Computed values

We ran RPBE on the point defect Cu_{Co} in epsilon-cobalt monosilicide (remark: not checked against measurements) and found that its defect relaxation volume is 2.8 Å³, its formation energy sensitivity to equibiaxial tensile strain in the (001) plane, ∂E_form/∂ε is -45 meV/% and its strain derivative of the defect formation energy under uniaxial tension along [100] is -16 meV/%.
When the C_{As}–V_{As} complex in cubic gallium monoarsenide (ground-state configuration in each charge state) is calculated with r2SCAN meta-GGA, the relaxation volume in charge state 0 is -35.0 Å³, the minimum dE_f/dε over defect orientations for biaxial tensile strain in the (001) plane, charge state 0 is 125 meV/%, the max. slope of formation energy vs. (001) biaxial tensile strain across orientational variants of the defect, charge 0 is 247 meV/%, the rate of change of the formation energy with uniaxial-stress tensile strain along [110], q = 0, lowest value over orientations is 40 meV/% and the strain sensitivity of the defect formation energy under [110] uniaxial tensile stress, signed maximum over orientations (q = 0) is 179 meV/%.
We ran DD-r2SCAN on the point defect Ag_{Ga} in indium gallium zinc oxide (space group No. 10) (cation-ordered structure, lowest-energy configuration for each charge state) (remark: not checked against measurements) and found that its relaxation volume in charge state 0 is 6.5 Å³, its rate of change of formation energy with (001) in-plane biaxial tensile strain at charge 0 is -171 meV/% and its dE_f/dε (uniaxial stress ∥ [100], tensile ε > 0, q = 0) is -46 meV/%.
We ran r2SCAN meta-GGA on B on Si's site next to interstitial O in 4H-SiC (space group P63mc) (in its lowest form at each charge) (remark: not checked against measurements) and found that its V_rel (q = -1, E_F = VBM) is 3.3 Å³, its relaxation volume at charge -1, Fermi level at the bottom of the conduction band is 2.9 Å³, its slope of defect formation energy vs. (001) biaxial tensile strain, charge state -1, Fermi level at VBM is -130 meV/%, its rate of change of the formation energy with uniaxial-stress tensile strain along [100], q = -1, Fermi energy at the valence band edge, lowest value over orientations is -117 meV/% and its max. dE_f/dε over orientations (uniaxial stress ∥ [100], tensile ε > 0, q = -1, E_F = E_VBM) is 77 meV/%.
When Ag_Au at the (111) CTB in gold (space group No. 225) is calculated with r2SCAN (VASP), the relaxation volume far from the fault is -0.1 Å³.
We ran RPBE on the point defect Mg_{Ti} in C54 titanium disilicide (space group No. 70) (remark: not checked against measurements) and found that its defect relaxation volume is 5.9 Å³, its formation energy sensitivity to equibiaxial tensile strain in the (001) plane, ∂E_form/∂ε is -49 meV/% and its strain derivative of the defect formation energy under uniaxial tension along [100] is -5 meV/%.
We ran DFT (PBEsol) on the point defect In_{Fe} in bcc elemental iron (space group No. 229) (remark: the same calculation in RPBE missed its lab check) and found that its defect relaxation volume is 8.2 Å³, its formation energy sensitivity to equibiaxial tensile strain in the (110) plane, ∂E_form/∂ε is -143 meV/% and its strain derivative of the defect formation energy under uniaxial tension along [100] is -35 meV/%.
We ran HSE06 hybrid DFT on Zr on Al's site next to interstitial H in wurtzite AlN (space group P63mc) (in its lowest form at each charge) (remark: not checked against measurements) and found that its relaxation volume in charge state 0 is 11.3 Å³, its rate of change of formation energy with (001) in-plane biaxial tensile strain at charge 0 is -241 meV/%, its rate of change of the formation energy with uniaxial-stress tensile strain along [100], q = 0, lowest value over orientations is -98 meV/% and its strain sensitivity of the defect formation energy under [100] uniaxial tensile stress, signed maximum over orientations (q = 0) is -61 meV/%.
When H at a vacancy trap on the Al sublattice of rhodium aluminide (space group No. 221) (H with 2 Rh and 1 Al neighbors) is calculated with r2SCAN meta-GGA (remark: rough, from a coarse k-mesh), the defect relaxation volume is -4.3 Å³.
When W on Hf's site next to interstitial H in monoclinic HfO2 (space group P21/c) (in its lowest form at each charge) is calculated with DD-r2SCAN (remark: not checked against measurements), the V_rel (q = -1, E_F = VBM) is 4.2 Å³ and the relaxation volume at charge -1, Fermi level at the bottom of the conduction band is 3.0 Å³.
We ran r2SCAN meta-GGA on Nb on Si's site in α-quartz SiO2 (space group P3221) (in its lowest form at each charge) (remark: not checked against measurements) and found that its V_rel (q = -1, E_F = VBM) is 20.5 Å³ and its relaxation volume at charge -1, Fermi level at the bottom of the conduction band is 5.6 Å³.
When the C_{Si}–In_{Si} complex in c-elemental silicon (ground-state configuration in each charge state) is calculated with HSE06 hybrid DFT, the relaxation volume in charge state 0 is -12.3 Å³, the minimum dE_f/dε over defect orientations for biaxial tensile strain in the (001) plane, charge state 0 is 62 meV/%, the max. slope of formation energy vs. (001) biaxial tensile strain across orientational variants of the defect, charge 0 is 111 meV/%, the rate of change of the formation energy with uniaxial-stress tensile strain along [110], q = 0, lowest value over orientations is 14 meV/% and the strain sensitivity of the defect formation energy under [110] uniaxial tensile stress, signed maximum over orientations (q = 0) is 89 meV/%.